{"compound": "RuPtP4", "space_group": "P21", "method": "r2SCAN+rVV10", "formation energy per atom [eV per atom]": -0.7}